DFT-HSE06 run on SrRh6As4 (P-6m2), Sn substituting for As (9-fold site), 1 in 12 finished: ΔE_sub = 0.5 eV
DFT (LDA) run on Fe2Si (P-3m1), Os substituting for Fe (next to 8 Fe), 1 in 24 (remark: doubtful: it includes the strain energy of another functional's geometry) finished: ΔE_sub = 3.6 eV
OFR2 run on Co2Al5 (P63/mmc), As substituting for Co (12-fold site), 1 in 8 (remark: doubtful: it includes the strain energy of another functional's geometry) finished: ΔE_sub = 3.1 eV
DFT-r2SCAN run on ilmenite-type magnesium metagermanate, Sn_Mg, 1-in-8 replacement finished: ΔE_sub = 6.4 eV
SOGGA run on Ti3WSi8 (C222, no. 21), Al_Si (next to 9 Si, 4 Ti and 1 W), 1-in-16 replacement (remark: doubtful: it includes the strain energy of another functional's geometry) finished: ΔE_sub = 0.4 eV
DFT-r2SCAN run on Sc4Pt2PdCu (R-3m, no. 166), Ag_Pt, 1-in-8 replacement finished: ΔE_sub = 2.3 eV
MS-PBEl run on Ba2TiSnO6 (Pmm2, no. 25), As_O (site 1 of 5), 1-in-24 replacement (remark: doubtful: it includes the strain energy of another functional's geometry) finished: ΔE_sub = 7.6 eV
DFT-HSE06 run on L12 VRh3, Ta_V, 1-in-8 replacement finished: ΔE_sub = -1.1 eV
DFT-PBEsol run on chalcopyrite silver aluminum telluride, Ge_Te, 1-in-16 replacement finished: ΔE_sub = 2.0 eV
PET-OMAD-S (machine-learned potential) run on TiWRu3Co3 (P-4m2, no. 115), Mg_Ti, 1-in-4 replacement finished: ΔE_sub = 2.1 eV
r2SCAN+rVV10 run on Ba5V5O14 (P-3m1, no. 164), N_O (2-fold site), 1-in-14 replacement finished: ΔE_sub = 3.0 eV
MACE-MPA-0+D3(BJ) (machine-learned potential) run on TeAsI (C2/m, no. 12), P_As, 1-in-12 replacement finished: ΔE_sub = 0.5 eV
BLYP run on rhombohedral double perovskite Ba2BiTaO6, Ag_Bi, 1-in-4 replacement (remark: doubtful: it includes the strain energy of another functional's geometry) finished: ΔE_sub = 3.2 eV
DFT-r2SCAN run on MoPt2-type WPt2, Y_Pt, 1-in-18 replacement finished: ΔE_sub = 1.8 eV
PET-OMat-S (machine-learned potential) run on Ba2InSbO6 (Fm-3m), Ga substituting for In, 1 in 4 finished: ΔE_sub = 0.0 eV
DFT-HSE06 run on Sc2TiInO (P4/mmm), V substituting for Ti, 1 in 6 (remark: doubtful) finished: ΔE_sub = -0.2 eV